r2SCAN meta-GGA gives AlIr2Ca in R-3m, No. 166 a volume of 17.4 Å³ per atom.

r2SCAN+rVV10 predicts that Tl4Hg3 in I-43d, No. 220 has a volume of 28.1 Å³ per atom.

r2SCAN meta-GGA predicts that RbNi2Se3 in R-3m has a volume of 24.2 Å³ per atom.

r2SCAN meta-GGA gives BiIn13Ba2Te2 in Cmcm, No. 63 a volume of 31.1 Å³ per atom.

r2SCAN+rVV10 gives CsBr3Cl2 in P63/mmc a volume of 35.1 Å³ per atom.

r2SCAN+rVV10 gives HfK2S2F2 in C2/m, No. 12 a volume of 20.8 Å³ per atom.

r2SCAN+D4 predicts that PtY2N2 in I4/mmm, No. 139 has a volume of 14.9 Å³ per atom.

GGA-PBEsol predicts that Y2LaSi in R-3m, No. 166 has a volume of 28.8 Å³ per atom.

GGA-PBEsol predicts that Pd2TeSe in P-6m2 has a volume of 19.5 Å³ per atom.

HSE06 hybrid DFT gives YCa2AgS4 in I4/mmm, No. 139 a volume of 22.4 Å³ per atom.

r2SCAN meta-GGA predicts that ZnCaSi in F-43m, No. 216 has a volume of 20.9 Å³ per atom.

r2SCAN+rVV10 predicts that ordered Ba0.9375Sr0.0625TiO3 in R3m, No. 160 has a volume of 13.2 Å³ per atom.

r2SCAN meta-GGA gives AuLa2 in Cmcm, No. 63 a volume of 32.2 Å³ per atom.

r2SCAN meta-GGA gives AlNbZrC in P-6m2, No. 187 a volume of 15.8 Å³ per atom.

r2SCAN meta-GGA gives PdCs2H4 in I4/mmm, No. 139 a volume of 24.8 Å³ per atom.

BEEF-vdW predicts that InPbBr3 in R-3, No. 148 has a volume of 42.0 Å³ per atom.

r2SCAN+D4 gives TeI2Br in P-421m a volume of 43.4 Å³ per atom.

r2SCAN meta-GGA predicts that InCa3H in Pm-3m, No. 221 has a volume of 24.7 Å³ per atom.

r2SCAN meta-GGA gives AlBe2Ir in Fm-3m, No. 225 a volume of 10.9 Å³ per atom.

r2SCAN meta-GGA gives Li2LuCu2Si2 in R-3m a volume of 15.8 Å³ per atom.

r2SCAN meta-GGA gives Ga3Li in Pm-3m, No. 221 a volume of 16.0 Å³ per atom.

r2SCAN meta-GGA predicts that Pt2YbBa2 in P-3m1, No. 164 has a volume of 36.9 Å³ per atom.

r2SCAN+rVV10 predicts that K2BrClF2 in Cmcm, No. 63 has a volume of 30.0 Å³ per atom.

r2SCAN meta-GGA predicts that Mo3O9·H2O in Cm, No. 8 has a volume of 12.3 Å³ per atom.